First-principles data

According to GGA-PBEsol, F_i in an a-HfO2 stack between TiN(001) electrodes with 5.2 O/nm² in excess (in the electrode, 2.3 Å from interface 1, 8.6×10¹³ cm⁻²) (remark: one site in one model; the defect moves or rebonds away from this site; only metastable here; includes a wider rearrangement of the stack; not checked against measurements) has a defect formation energy at the electrode Fermi level, referenced to F2 molecules of 0.99 eV.